formula  symmetry  functional  bulk modulus [GPa]
intermetallic TaW₂  I4/mmm  EAM (force field)  263